At the rev-vdW-DF2 level, monoclinic SbOBr2I in C2/m, monoclinic shows a mass density of 4.996 g cm⁻³, a ⟨d_NN⟩ of 2.415 angstrom, an a-axis lattice constant of 13.59 angstrom, a unit-cell parameter b of 3.886 angstrom, a c-axis length of 11.85 angstrom and a β (conventional cell) of 115.6 °. At the GLLB-SC level, ZnTe in F-43m (+3.38% shear strain between [110] and [001]) shows a m_h* (harmonic average over directions) of 0.229 m_0. In the lab, unstrained ZnTe (zinc blende, F-43m) shows a hole mass of 0.6 m_e (single value). According to DFT-r2SCAN, tetragonal BaLaRu2O6 in P4/mmm, tetragonal (on the lattice of BaLaFe2O6) (remark: doubtful: the cells may be in different spin or electronic states, so their differences needn't come from the stated change) has a density of electronic states g(E) within roughly 0.2 eV on either side of the Fermi level of 0.776 states/eV per atom. At the TASK level, rhombohedral Mg2Rh3Pt in R-3m, rhombohedral (at 2.5 GPa) shows a density of electronic states g(E) within roughly 0.2 eV on either side of the Fermi level of 0.539 states/eV per atom. At the DFT-HSE06 level, cubic Sr2NF in Fd-3m, cubic shows a calculated E_g of 2.47 eV. According to DFT-r2SCAN, cubic Pb7SnS8 in Fm-3m, cubic has a polycrystalline shear modulus in the Voigt-Reuss-Hill approximation of 32.46 GPa, a Young's modulus (Voigt–Reuss–Hill average) of 82.04 GPa, a c11 of 139.1 GPa, a c12 of 17.24 GPa and a c44 of 20.71 GPa. According to PET-OMat-S (machine-learned potential), rhombohedral Pb2CGe in R3m, rhombohedral has a volume of 26.1 Å^3/atom. According to DFT-HSE06, hexagonal Mg2LaSmCu4 in P-6m2, hexagonal (-0.5% uniaxial strain along [0001]) has a calculated E_g of 0.00 eV.